{"compound": "Au₄PdIr₃La₈", "space_group": "#166", "system": "Va_{Ir} (q = 0) center, 32-atom host supercell", "method": "HSE06 hybrid DFT", "density of states within about 0.4 eV of the Fermi energy [states/eV per atom]": 0.557}